Calculations on tetragonal MnO10Pa4 (I4/m, No. 87) with DFT (r2SCAN) yield a μ_Mn of 4.40 μ_B and a μ_Pa of -0.37 μ_B.